With DFT (r2SCAN), we obtain for H4 Pu1 Rh1 in Cmcm a magnetization M of 0.91 μB per atom.